DFT results

| formula | symmetry | method | remark | bulk over shear modulus | longitudinal sound speed [km/s] | transverse sound speed [km/s] | mean sound speed [km/s] | Debye temperature [K] | minimum lattice thermal conductivity [W/(m K)] |
|---|---|---|---|---|---|---|---|---|---|
| C7H13ClN2O | P-1, No. 2 | r²SCAN+rVV10 | - | 2.18 | 4.01 | 2.14 | 2.39 | 344 | 1.1 |
| ClO4PrS | P21/c, No. 14 | r2SCAN | - | 2.09 | 4.90 | 2.65 | 2.96 | 355 | 0.92 |
| AgAl7 | R-3m, No. 166 | r2SCAN | metallic, and in good metals electrons carry most of the heat | 2.28 | 6.32 | 3.32 | 3.71 | 438 | 1.1 |
| IrO6PdSr | P-31c, No. 163 | r2SCAN | - | 2.46 | 4.98 | 2.56 | 2.86 | 354 | 0.97 |
| HfNb3O6 | R-3 | r2SCAN | - | 2.19 | 6.10 | 3.25 | 3.63 | 449 | 1.2 |
| CaRuP | P4/nmm | r2SCAN | metallic, and in good metals electrons carry most of the heat | 1.43 | 5.05 | 3.04 | 3.36 | 379 | 0.89 |
| N2PS3Sc6 | C2/m, No. 12 | r2SCAN | metallic, and in good metals electrons carry most of the heat | 1.38 | 8.05 | 4.89 | 5.40 | 642 | 1.6 |
| BaIn2SnZn | Imm2, No. 44 | r2SCAN | metallic, and in good metals electrons carry most of the heat | 2.01 | 3.36 | 1.84 | 2.05 | 202 | 0.43 |
| Fe2CrAl | Fm-3m | r2SCAN | metallic, and in good metals electrons carry most of the heat | 1.60 | 6.07 | 3.54 | 3.93 | 510 | 1.4 |
| SrPdCuSi2 | I-4m2 | r2SCAN | metallic, and in good metals electrons carry most of the heat | 1.89 | 5.37 | 2.99 | 3.33 | 379 | 0.92 |
| OsSSb | P21/c, No. 14 | r2SCAN | - | 1.47 | 5.46 | 3.26 | 3.61 | 405 | 0.95 |
| Cd4MgO5 | I4/m, No. 87 | r2SCAN | - | 2.49 | 5.55 | 2.84 | 3.18 | 410 | 1.2 |
| Mo3NRh | Pm-3m, No. 221 | r2SCAN | metallic, and in good metals electrons carry most of the heat | 2.03 | 7.02 | 3.83 | 4.27 | 535 | 1.4 |
| CrAl3 | C2/m | r2SCAN | metallic, and in good metals electrons carry most of the heat | 1.30 | 7.25 | 4.47 | 4.93 | 598 | 1.5 |
| AuBa4Zn3 | Pmm2, No. 25 | r2SCAN | metallic, and in good metals electrons carry most of the heat | 5.13 | 2.31 | 0.91 | 1.03 | 94 | 0.22 |
| AgGa2Mg3 | P4/mmm, No. 123 | r2SCAN | metallic, and in good metals electrons carry most of the heat | 2.95 | 4.22 | 2.04 | 2.29 | 258 | 0.66 |
| CaTi4Ir5 | P4/mmm | r2SCAN | metallic, and in good metals electrons carry most of the heat | 2.39 | 4.81 | 2.49 | 2.79 | 331 | 0.87 |
| Ga2RhY | Cmcm, No. 63 | r2SCAN | metallic, and in good metals electrons carry most of the heat | 3.87 | 4.34 | 1.90 | 2.15 | 244 | 0.66 |
| Hf3TiRu2 | P4/mmm | r2SCAN | metallic, and in good metals electrons carry most of the heat | 1.92 | 4.66 | 2.59 | 2.88 | 328 | 0.80 |
| AsLaRh2 | Cmcm, No. 63 | r2SCAN | metallic, and in good metals electrons carry most of the heat | 2.68 | 4.78 | 2.39 | 2.68 | 297 | 0.74 |
| Ga6HfMn6 | Imm2, No. 44 | r2SCAN | metallic, and in good metals electrons carry most of the heat | 1.35 | 4.84 | 2.95 | 3.26 | 394 | 0.98 |
| Ir2RhSn3Y3 | P-62m, No. 189 | r2SCAN | metallic, and in good metals electrons carry most of the heat | 2.41 | 4.45 | 2.30 | 2.57 | 278 | 0.66 |
| MgRu2W | Fm-3m, No. 225 | r2SCAN | metallic, and in good metals electrons carry most of the heat | 1.93 | 5.95 | 3.29 | 3.67 | 448 | 1.2 |
| Ba3Fe2O9Ti | P-3m1, No. 164 | r²SCAN+U | - | 1.86 | 6.24 | 3.49 | 3.89 | 492 | 1.3 |